r2SCAN meta-GGA run on glassy InGaZnO₄, O atom (bonded to 2 Ga and 1 Zn; 1.89 Å from the defect) at interstitial H (charge +1; as a hydroxyl; nearest metals Zn at 2.4 Å, Zn at 2.5 Å, Zn at 2.5 Å, In at 2.7 Å and Ga at 2.9 Å) (remark: not checked against measurements; a learned potential made the glass; without the cell's charged background, about 0.2 eV higher per unit of positive charge; with the core hole its sign may differ) finished: initial-state O 1s binding-energy shift (relative to its element's mean in the defect-free film) = 0.46 eV, initial-state O 1s binding-energy shift (relative to the same atom without the defect) = 0.38 eV